bixbyite Y2O3, Bi_{Y} center, charge +1, spin 1/2, on the Y site with 6 O at a mean 2.28 Å, about S6 symmetry, nucleus: Y with 6 O at 2.28 to 2.30 Å, 5.31 Å from the atom with the most spin, mean of 6 alike | HSE (remark: this charge is never the stable one; the isotropic part lacks core polarization) | ⁸⁹Y Fermi contact coupling a_iso: -0.81 MHz | anisotropic ⁸⁹Y hyperfine parameter b (A∥ = a + 2b): -0.05 MHz